Simulation summary

gas-phase reaction CH3CH2OH + Si(OCH3)(OSiH3)3 → CH3OH + Si(OSiH3)3(OCH2CH3), second reactant: a molecular model of a methoxy group; surface modeled: silica / ωB97M-V//ωB97X-D3(BJ) (remark: not checked against measurements) / H(products) − H(reactants) at 298 K: -1.9 kJ mol⁻¹ / Gibbs free energy change for the reaction at 100 °C and 1 bar: 5.6 kJ mol⁻¹ / Gibbs free energy change for the reaction at 200 °C and 1 bar: 7.6 kJ mol⁻¹ / Gibbs free energy change for the reaction at 300 °C and 1 bar: 9.6 kJ mol⁻¹ / Gibbs free energy change for the reaction at 400 °C and 1 bar: 11.7 kJ mol⁻¹
amorphous Al2O3 with 7.2 OH per 100 Å² of surface, reaction O-H* + MoOF4 → O-MoOF3* + HF at a full inhibitor layer of (dimethylamino)trimethylsilane (bound by SiMe3(NMe2) + H* → SiC3H9* + C2H7N; 2.7 per nm²), less one molecule per cell,, surface cell area 1.11 nm² / r2SCAN+rVV10 (remark: one patch of a glass that a learned potential made; the slab has a lower form) / Bader charge of the reacting O atom at the transition state: -1.28 e / Bader charge of the reacting H atom at the transition state: 0.66 e / Bader charge of the reacting Mo atom at the transition state: 2.99 e / Bader charge of the reacting F atom at the transition state: -0.74 e
AlN(0001), with NH2 on three in four of the top Al atoms and NH3 on the rest, C atom (bonded to 3 H and Ga; one of 3 alike) of intact adsorbed GaMe3, coverage 1.00 per nm² / PBEsol ΔSCF on r2SCAN+rVV10 geometries (remark: not checked against measurements; the slab has an unscreened polarization field) / C 1s binding energy shift with respect to C bound to 3 H and one Ga in gaseous trimethylgallium: -2.14 eV
a-SiOCN (11 at.% H, Si40O40N18C10H14 supercell), reaction Si-O + H2O → Si-OH + H-O of one molecule with one Si-O bond, one site picked for a low-lying TS, d(Si–O) = 1.68 Å, ∠Si–O–Si = 133°, attacked Si bound to 2 O + 2 C, leaving O to 2 Si / transition-state theory on r2SCAN+rVV10 (remark: not checked against measurements; the glass is a bond-switching model; may be several orders of magnitude too high; the attacked bond doesn't fully break; no tunnelling or back reaction) / log10 of the rate constant in s⁻¹ from the pre-reaction complex at 25 °C: 3.1 / log10 of the reaction rate per bond in s⁻¹ at 25 °C, in equilibrium with the gas at 1 bar: -1.2
4H-CSi (No. 186), Cu_Si defect, 4H polytype, charge 0, spin 3/2, on the hexagonal site of Si, about C3v symmetry, nucleus: Si with 4 C at 1.86 to 1.89 Å, 3.09 Å from the atom with the most spin, mean of 6 alike / PBEsol on HSE06 geometries / net spin within the atom's Voronoi cell: 0.018 electrons
SiCl2⁺ + NCO dissociation channel of isolated SiCl2(NCO)⁺ / ωB97M-V//ωB97X-D3(BJ) (remark: not checked against measurements) / dissociation energy at 0 K: 5.09 eV
baddeleyite-type HfO2, V_O-La_Hf associate, charge +1, on the O site with 3 Hf at 2.04 to 2.14 Å, atom: O with 4 Hf at 2.10 to 2.42 Å, 2.1 Å from the defect / r2SCAN ΔSCF (remark: such values missed their lab check) / oxygen 1s core-electron binding energy minus its value at the same site in the defect-free lattice: 0.75 eV / O 1s core-level binding energy shift relative to the average over O sites in the perfect crystal: 0.99 eV / initial-state component of the oxygen 1s XPS chemical shift, referenced to the same crystallographic site in the defect-free host: 0.84 eV / final-state term of the O 1s CLS (referenced to the equivalent site in the defect-free bulk): -0.09 eV
dimer-reconstructed Si(100)-(2×1) surface with each dimer atom capped by one Cl, etch step (*Si)SiCl3 + Cl(g) → *Si• + SiCl4(g) (Cl• breaking the last Si-Si back bond; once the site has reacted with 2 Cl2), 1.18 nm² supercell / transition-state theory on HSE06-D3(BJ)//r2SCAN+rVV10 with a CCSD(T) cluster correction (remark: this method missed its lab check on barriers; includes the strain of a crowded layer; semilocal DFT tends to lower or remove radicals' barriers) / log10 of the unimolecular rate constant in s⁻¹ at 25 °C, adsorbed state to transition state: 2.0
the third transition state in the aqueous cleavage of the Sn-O bond of Sn(OH)3-OGa(OH)2(H2O) (a cluster model of an oxide of In, Ga, Zn or Sn, such as IGZO or ITO) by HCl, 3 further explicit waters, etchant at 1 mol/L, its parts already together, a path on which the metal first binds the new group; at this point: Sn-O breaks / ωB97M-V/SMD//B3LYP-D4 / WBI of the Sn–O bond to the leaving group: 0.04 / IAO partial charge of the central Sn: 1.84 e / leaving-oxygen IAO charge: -0.88 e
cuprite (Cu2O), Zn_Cu defect, global-minimum configuration found for each charge state / HSEsol (remark: not checked against measurements) / lowest eigenvalue of the elastic dipole tensor in charge state +1, with the Fermi level at the VBM (positive for lattice expansion): 1.7 eV / elastic dipole P_mid (intermediate eigenvalue, positive for outward expansion of the crystal), charge +1, EF = VBM: 1.7 eV / elastic dipole tensor, max. principal value (q = +1, EF at VBM, > 0 for expansion): 3.2 eV
methylated amorphous SiO2 (a model of SiOCH), with 2.8 Si-CH3 and 1.4 OH per nm², reaction C3H9OSi* + H* → C3H10OSi at a full inhibitor layer of (diethylamino)trimethylsilane (bound by SiMe3(NEt2) + H* → SiC3H9* + C4H11N; 0.7 per nm²), 1.45 nm² cell / HSE06-D3(BJ)//r2SCAN+rVV10 (remark: r2SCAN+rVV10 missed its lab check on layers' densities and losses; from a constrained structure, not a true saddle; one patch of a glass that a learned potential made; the products lie above the transition state; the saddle may be that of another motion; the slab may have a lower form) / kinetic barrier: 5.83 eV
acid dissociation [Ta(C3H2O4)(OH)3(H2O)] ⇌ [TaO(C3H2O4)(OH)2(H2O)]⁻ + H⁺ in water, ligand, in any protonation state: malonate / PBE0-D3(BJ)/SMD//B3LYP-D4 with 12 explicit outer waters (remark: the same calculation in ωB97M-V/SMD missed its lab check; the method's mean absolute error on like measurements is 2.2 log units) / pKa value at 25 °C: 1.7
adsorbate-free Co (0001) facet, Mo atom (in C5MoO5; bonded to 5 C and O, and to 2 Co of the surface) of reacted Mo(CO)6 (split into C5MoO5 (on Co) and CO (on Co)), at a coverage of 1.19/nm² / r2SCAN on r2SCAN+rVV10 geometries (remark: other products may be lower) / net Bader charge of the molybdenum atom in the ground state: 1.31 e / Mo Bader charge (core-hole state, incl. hole charge): 0.93 e / on-site spin magnetic moment μs of Mo (ground state, no core hole): 0.15 Bohr magnetons / spin magnetic moment localised on the molybdenum site with the core-level vacancy present: 0.08 Bohr magnetons / Bader electron gain ΔN of the adsorbate in response to core ionization (overestimates the transferred charge): 0.99
gas-phase dissociative ionization e⁻ + tBuCl → tBu + Cl⁺ + 2 e⁻, parent molecule: tert-butyl chloride / ωB97M-V//ωB97X-D3(BJ) / 0 K thermochemical limit for the reaction: 16.60 eV
gas-phase dissociative electron attachment e⁻ + WF5(NHMe) → WF4(NHMe)⁻ + F / r2SCAN-D4//ωB97X-D3(BJ) (remark: not checked against measurements) / 0 K thermochemical limit for the reaction: 3.65 eV
outward diffusion of H at the Si-terminated MnP-type RhSi(011) surface, axes b < a < c, 1.3 H atoms/nm², from its most stable site 2.15 to 4.3 Å deep to that up to 2.15 Å deep / RPBE on rescaled rev-vdW-DF2 geometries (remark: not checked against measurements) / ZPE-uncorrected overall barrier: 0.38 eV